{"formula": "monoclinic ZnCd2MgTe4", "sg": "Cm", "xc": "DFT-LDA", "v_t (polycrystal) [km/s]": 1.543, "Debye temperature from elastic constants [K]": 165.0}
{"formula": "monoclinic NaK2RbBr4", "sg": "P2/m", "xc": "r2SCAN meta-GGA", "electron effective mass [mₑ]": 0.38}
{"formula": "tetragonal AlInAg2Se4", "sg": "I-4", "xc": "HSE06 hybrid DFT", "lowest Γ-point phonon frequency excluding acoustic modes (imaginary reported as negative) [cm⁻¹]": 31.16}
{"formula": "Sc6SiGeC2", "sg": "Fm-3m", "xc": "DFT-LDA", "electronic density of states near the Fermi level (within about 0.2 eV) [states/eV per atom]": 0.477}
{"formula": "triclinic C2INO", "sg": "P-1", "xc": "DFT-LDA", "electron effective mass [mₑ]": 3.17}
{"formula": "tetragonal digallium pentatelluride (Ga2Te5)", "sg": "I4/m", "case": "+0.75% uniaxial strain along [100]", "xc": "HSE06 hybrid DFT", "lattice constant c [Å]": 6.914, "density [g/cm^3]": 5.609, "⟨d_NN⟩ [Å]": 2.700, "shortest Ga nearest-neighbour distance [Å]": 2.648, "d_max from Ga to its first coordination shell [Å]": 2.649, "average lateral strain [%]": 0.029, "experiment": "unstrained Ga2Te5 (tetragonal, I4/m): a = 7.913, c = 6.848 Å, density 5.85 g/cm³ (single crystal, directly measured density)"}
{"formula": "wurtzite cadmium(II) selenide", "case": "-1% biaxial strain in the (10-10) plane", "xc": "r2SCAN meta-GGA", "remark": "without LO-TO splitting", "highest phonon wavenumber at q = 0 (without LO–TO splitting) [cm⁻¹]": 187}
{"formula": "HfZrCSe", "sg": "P-6m2", "xc": "DFT (PBEsol)", "elastic stiffness c33 [GPa]": 319.6, "elastic stiffness c44 [GPa]": 144.2, "Poisson's ratio (Voigt–Reuss–Hill average)": 0.215, "longitudinal sound velocity v_l (polycrystalline) [km/s]": 5.872, "v_t (polycrystal) [km/s]": 3.538, "Debye temperature from elastic constants [K]": 465.0}
{"formula": "triclinic SnRbK3GeAs4", "sg": "P1", "xc": "r2SCAN+D3(BJ)", "remark": "doubtful: it includes the strain energy of another functional's geometry", "ΔE_f [eV per atom]": -0.52}
{"formula": "Na2CdI4", "sg": "Cmmm", "xc": "TASK", "electron effective mass [mₑ]": 0.71}
{"formula": "orthorhombic PdNO2Br6", "sg": "Cmmm", "case": "at 1.5 GPa", "xc": "rVV10", "atomic volume [Å³ per atom]": 24.1}
{"formula": "defect stannite ZnIn2Se4", "sg": "I-42m", "xc": "DFT (PBEsol)", "remark": "without LO-TO splitting", "highest phonon wavenumber at q = 0 (without LO–TO splitting) [cm⁻¹]": 221}
{"formula": "trigonal Hg3Zn5S8", "sg": "P3m1", "xc": "AM05", "directionally averaged hole effective mass (harmonic mean) [mₑ]": 0.341}
{"formula": "tetragonal PdPtNi2", "sg": "P4/mmm", "xc": "r2SCAN+SOC", "electronic density of states near the Fermi level (within about 0.2 eV) [states/eV per atom]": 1.184, "largest local spin magnetic moment μ_spin [Bohr magnetons]": 0.886, "magnitude of the largest atomic orbital magnetic moment [Bohr magnetons]": 0.119}
{"formula": "RhNiAl2", "sg": "Cm", "xc": "MACE-MPA-0 (machine-learned potential)", "bulk modulus [GPa]": 162}
{"formula": "tetragonal Co2TaB2", "sg": "I4/mmm", "case": "-1.5% biaxial strain in the (110) plane", "xc": "DFT (PBEsol)", "electronic density of states near the Fermi level (within about 0.2 eV) [states/eV per atom]": 0.561, "energy difference ΔE with respect to the unstrained lattice [meV per atom]": 9.642, "⟨σ_∥⟩ (tension positive) [GPa]": -11.35}
{"formula": "trigonal CuSrLiF6", "sg": "P312", "case": "+2.25% uniaxial strain along [1-100], other dimensions held", "xc": "WC", "net magnetization [μ_B/atom]": 0.22}
{"formula": "ScPt2Zn", "sg": "I4/mmm", "case": "-1.5% uniaxial strain along [100]", "xc": "optB86b-vdW", "electronic density of states near the Fermi level (within about 0.2 eV) [states/eV per atom]": 0.296, "⟨v_F⟩ [10⁵ m/s]": 7.274}
{"formula": "tetragonal LaTeCl", "sg": "P4/nmm", "xc": "DFT (PBEsol)", "remark": "without LO-TO splitting", "highest phonon wavenumber at q = 0 (without LO–TO splitting) [cm⁻¹]": 236}
{"formula": "orthorhombic Ni3BaO4", "sg": "Cmmm", "xc": "r2SCAN meta-GGA", "ΔE_f [eV per atom]": -1.45}
{"formula": "rhombohedral AlBN2", "sg": "R3m", "case": "at 3 GPa", "xc": "HSE06 hybrid DFT", "calculated energy band gap [eV]": 4.20}
{"formula": "trigonal TiSi2S6", "sg": "P-31m", "xc": "DFT (PBEsol)", "lowest Γ-point phonon frequency excluding acoustic modes (imaginary reported as negative) [cm⁻¹]": 159.6}
{"formula": "Hf2SnN", "sg": "R-3m", "xc": "HSE06 hybrid DFT", "electronic density of states near the Fermi level (within about 0.2 eV) [states/eV per atom]": 0.430, "⟨v_F⟩ [10⁵ m/s]": 6.726}
{"formula": "stannite-type CuMn2InSe4", "sg": "I-42m", "xc": "B3LYP", "calculated energy band gap [eV]": 2.08}
{"formula": "MgInBr2Cl", "sg": "P4/mmm", "case": "+1% uniaxial strain along [110]", "xc": "DFT (PBEsol)", "lowest Γ-point phonon frequency excluding acoustic modes (imaginary reported as negative) [cm⁻¹]": -29.69}
{"formula": "InAl4Sb3As2", "sg": "I-4m2", "xc": "MS1", "calculated energy band gap [eV]": 1.38}
{"formula": "monoclinic ScSbSeTe2", "sg": "C2/m", "xc": "r2SCAN+D3(BJ)", "directionally averaged hole effective mass (harmonic mean) [mₑ]": 0.399}
{"formula": "orthorhombic SnGe3Si6", "sg": "Imm2", "case": "-1.5% biaxial strain in the (100) plane", "xc": "r2SCAN meta-GGA", "remark": "doubtful: the gap is so narrow that the bands may be crossed or inverted", "calculated minimum direct energy gap [eV]": 0.084}
{"formula": "Co4SiGe", "sg": "P4/mmm", "xc": "optB86b-vdW", "atomic volume [Å³ per atom]": 12.6}
{"formula": "ferroelectric lithium metatantalate", "case": "+3% uniaxial strain along [0001]", "xc": "HSE06 hybrid DFT", "calculated energy band gap [eV]": 4.85, "experiment": "unstrained LiTaO3 (R3c): band gap 4.7 eV"}
{"formula": "orthorhombic MoMg4TeO10", "sg": "Amm2", "xc": "r2SCAN meta-GGA", "remark": "doubtful: the cell and its end members may not have kept one structure", "E_mix (ref. Mg2TeO5 and Mg2MoO5, both Cmcm) [meV per atom]": 2.850}
{"formula": "orthorhombic Na2GeClBr3", "sg": "Immm", "xc": "r2SCAN meta-GGA", "remark": "without LO-TO splitting", "highest phonon wavenumber at q = 0 (without LO–TO splitting) [cm⁻¹]": 171}